cubic Laves phase YCo2 by r²SCAN => density of states at the Fermi energy 1.05 per eV per atom